Computed values

HSE06 gives tetragonal B2 Li1 Ru2 (space group P4/mbm, tetragonal) a density of states within about 0.2 eV of the Fermi energy of 0.266 states/eV per atom. r²SCAN predicts that rhombohedral Ba1 Cu1 Si2 (space group R-3m, rhombohedral) has a density of states within about 0.2 eV of the Fermi energy of 0.327 states/eV per atom, an intraband plasma frequency ω_p (isotropic average) of 3.926 eV, a basal-plane Drude plasma energy ħω_p of 4.274 eV, a Drude plasma frequency for light polarized along c of 3.114 eV, an orientation-averaged ρλ product of 21.64 10⁻¹⁶ Ω m² and an ab-plane ρ × λ of 19.19 10⁻¹⁶ Ω m². PBEsol predicts that hexagonal Al1 Ba2 Si1 Zn2 (space group P-6m2, hexagonal) (using the Ba2Zn2SiSn cell parameters) has a density of states within about 0.2 eV of the Fermi energy of 0.634 states/eV per atom, an intraband plasma frequency ω_p (isotropic average) of 3.113 eV, a basal-plane Drude plasma energy ħω_p of 3.746 eV, a Drude plasma frequency for light polarized along c of 1.004 eV, an orientation-averaged ρλ product of 24.52 10⁻¹⁶ Ω m² and an ab-plane ρ × λ of 17.33 10⁻¹⁶ Ω m². r²SCAN gives monoclinic ordered BaFeRhSb0.5As1.5 (space group C2, monoclinic) a density of states within about 0.2 eV of the Fermi energy of 0.492 states/eV per atom. r²SCAN predicts that tetragonal ordered YZrGe0.5Si0.5 (space group P4mm, tetragonal) has a density of states within about 0.2 eV of the Fermi energy of 0.718 states/eV per atom, an intraband plasma frequency ω_p (isotropic average) of 2.815 eV, a Drude plasma frequency for light polarized along c of 1.800 eV, an orientation-averaged ρλ product of 20.86 10⁻¹⁶ Ω m², an ab-plane ρ × λ of 16.51 10⁻¹⁶ Ω m² and a bulk resistivity × MFP, c direction of 44.03 10⁻¹⁶ Ω m². rSCAN gives cubic Al1 Hg1 Sc1 Zn1 (space group F-43m, cubic) (using the ScAgZnAl cell parameters) a density of states within about 0.2 eV of the Fermi energy of 0.264 states/eV per atom and a mean Fermi velocity ⟨v_F⟩ of 5.041 10⁵ m/s. r²SCAN gives orthorhombic B1 Co1 (space group Cmcm, orthorhombic) a density of states within about 0.2 eV of the Fermi energy of 0.325 states/eV per atom, a mean Fermi velocity ⟨v_F⟩ of 3.295 10⁵ m/s, an intraband plasma frequency ω_p (isotropic average) of 3.657 eV and an orientation-averaged ρλ product of 13.39 10⁻¹⁶ Ω m². r²SCAN predicts that tetragonal Nb1 Sb2 Si2 Zr1 (space group P4mm, tetragonal) has a density of states within about 0.2 eV of the Fermi energy of 0.278 states/eV per atom. MS2 predicts that rock salt ScSe (space group Fm-3m, cubic) ((110) biaxial strain, ε_∥ = +1.5%, ε_⊥ = 0) has a density of states within about 0.2 eV of the Fermi energy of 0.609 states/eV per atom, a mean Fermi velocity ⟨v_F⟩ of 6.624 10⁵ m/s, a ΔE vs. the undeformed cell of 4.334 meV per atom and an avg. in-plane stress (+ = tension) of 2.820 GPa. r2SCAN+SOC gives cubic Al1 Cu4 Mg1 (space group F-43m, cubic) (using the MgCu4In cell parameters) a density of states within about 0.2 eV of the Fermi energy of 0.461 states/eV per atom. LDA predicts that Sr3GaO (space group Pm-3m) has a density of states within about 0.2 eV of the Fermi energy of 1.028 states/eV per atom, an arithmetic mean of the Voigt and Reuss shear moduli of 28.61 GPa, a polycrystalline Young's modulus (Hill) of 71.85 GPa, an elastic modulus C11 of 78.82 GPa, an elastic modulus C12 of 34.14 GPa and an elastic modulus C44 of 33.75 GPa. LDA (VWN)+SOC gives Pt3Cd (space group Pm-3m) (remark: doubtful) a density of states within about 0.2 eV of the Fermi energy of 0.914 states/eV per atom and a mean Fermi velocity ⟨v_F⟩ of 3.554 10⁵ m/s. OFR2 predicts that IrAg2CuAl4 (space group P3m1) (-1.6% uniaxial strain along [11-20]) has a density of states within about 0.2 eV of the Fermi energy of 0.231 states/eV per atom. PBEsol gives orthorhombic Rh2 Sb1 Y2 (space group Immm, orthorhombic) a density of states within about 0.2 eV of the Fermi energy of 0.464 states/eV per atom, an arithmetic mean of the Voigt and Reuss shear moduli of 37.29 GPa, a polycrystalline Young's modulus (Hill) of 101.5 GPa, an intraband plasma frequency ω_p (isotropic average) of 3.670 eV, an orientation-averaged ρλ product of 18.94 10⁻¹⁶ Ω m² and a VRH Poisson's ratio of 0.361. PBEsol predicts that tetragonal Ge3 Pd1 Sr1 (space group I4mm, tetragonal) has a density of states within about 0.2 eV of the Fermi energy of 0.364 states/eV per atom, an intraband plasma frequency ω_p (isotropic average) of 5.175 eV, a basal-plane Drude plasma energy ħω_p of 5.621 eV, a Drude plasma frequency for light polarized along c of 4.141 eV, an orientation-averaged ρλ product of 15.39 10⁻¹⁶ Ω m² and an ab-plane ρ × λ of 13.72 10⁻¹⁶ Ω m². r²SCAN gives rhombohedral Al1 Sc4 Zn3 (space group R-3m, rhombohedral) a density of states within about 0.2 eV of the Fermi energy of 0.681 states/eV per atom. HSE03 predicts that orthorhombic Al1 Hf2 Si2 (space group Immm, orthorhombic) ((010) in-plane biaxial strain of -0.8%) has a density of states within about 0.2 eV of the Fermi energy of 0.348 states/eV per atom, a ΔE vs. the undeformed cell of 1.773 meV per atom and an avg. in-plane stress (+ = tension) of -2.193 GPa. HSE06 predicts that DyIrSi3 (space group I4mm) (+1% uniaxial strain along [100]) has a density of states within about 0.2 eV of the Fermi energy of 0.214 states/eV per atom, a spin polarization P close to the Fermi level of -1.56 % and a maximum local spin moment of 5.024 μB. When unstrained DyIrSi3 (I4mm) is measured, the ordered moment is 8.7 μB (for Dy, average moment, incommensurate modulated structure, 161Dy Mossbauer). r²SCAN gives orthorhombic ordered Hf0.5Zr0.5B2 (space group Immm, orthorhombic) (using the HfTaB4 cell parameters) a density of states within about 0.2 eV of the Fermi energy of 0.095 states/eV per atom, an intraband plasma frequency ω_p (isotropic average) of 4.827 eV and an orientation-averaged ρλ product of 21.61 10⁻¹⁶ Ω m². r²SCAN predicts that ZrAl3-type Pd3In (space group I4/mmm, tetragonal) ((100) in-plane biaxial strain of +1%) (remark: doubtful: the average over energy may be far from the value at the Fermi level itself, and can even change the other way) has a density of states within about 0.2 eV of the Fermi energy of 0.320 states/eV per atom. rVV10+SOC predicts that Cu2WBr6 (space group R-3) (remark: doubtful: a missing or small moment may come from starting with too little spin, or none) has a density of states within about 0.2 eV of the Fermi energy of 0.831 states/eV per atom and a maximum local spin moment of 0.000 μB. OFR2 gives tetragonal Sc1 Si2 Ti2 (space group P4/mbm, tetragonal) a density of states within about 0.2 eV of the Fermi energy of 1.049 states/eV per atom. HSE06 gives tetragonal Hf2 Rh3 Ti1 (space group P4/mmm, tetragonal) a density of states within about 0.2 eV of the Fermi energy of 0.687 states/eV per atom. r²SCAN gives tetragonal Cu1 Nb5 (space group P4/mmm, tetragonal) a density of states within about 0.2 eV of the Fermi energy of 0.979 states/eV per atom, an intraband plasma frequency ω_p (isotropic average) of 5.970 eV, a basal-plane Drude plasma energy ħω_p of 6.482 eV, a Drude plasma frequency for light polarized along c of 4.784 eV, an orientation-averaged ρλ product of 7.156 10⁻¹⁶ Ω m² and an ab-plane ρ × λ of 5.975 10⁻¹⁶ Ω m².